Computed values

| formula | space group | functional | calculated band gap [eV] |
|---|---|---|---|
| NaLuO2 | I41/amd | r2SCAN | 4.58 |
| NbRb₃S₄ | I4̄3m, cubic | HSE06 | 3.22 |
| rhombohedral NbKO₃ | R3m, rhombohedral | HSE06 | 3.90 |
| Mg₃SbAs | C2/m, monoclinic | r²SCAN+rVV10 | 0.88 |